formula; case; theory; remark; initial-state ΔBE(O 1s) vs. the O mean in the defect-free film [eV]; initial-state O 1s core-level shift (CLS) from the same atom's binding energy in the pristine structure [eV]
InGaZnO₄ in the amorphous phase; "O atom (bonded to 3 Ga and 1 Zn; 3.90 Å from the defect) at interstitial H (charge -1; as H on metal; nearest metals Zn at 1.7 Å, In at 2.1 Å, Zn at 2.9 Å, Ga at 3.0 Å and In at 3.2 Å)"; r2SCAN; "not checked against measurements; a learned potential made the glass; usually not the lowest form at this charge; includes a lasting rearrangement of the glass; without the cell's charged background, about 0.2 eV higher per unit of positive charge; with the core hole its sign may differ"; 0.17; -0.18